DFT results

We ran HSE06 on a nearest-neighbor Ga_Al–Ge_Al pair in 2H-AlN (charge 0, spin 1/2, about Cs symmetry, nucleus: Al with 4 N at 1.89 to 1.91 Å, 2.93 Å from the atom with the most spin, mean of 2 alike) (remark: this charge is never the stable one; the isotropic part lacks core polarization) and found that its isotropic ²⁷Al hyperfine coupling a is -10.3 MHz and its axial ²⁷Al hyperfine coupling b (A∥ = a + 2b) is 1.65 MHz.

When the Rh_Al defect in α-Al2O3 (charge +1, spin 1/2, about C1 symmetry, nucleus: Al with 6 O at 1.83 to 2.01 Å, 2.84 Å from the atom with the most spin) is calculated with r2SCAN on HSE06 geometries (remark: the isotropic part lacks core polarization), the isotropic ²⁷Al hyperfine coupling a is 5.30 MHz and the axial ²⁷Al hyperfine coupling b (A∥ = a + 2b) is 1.04 MHz.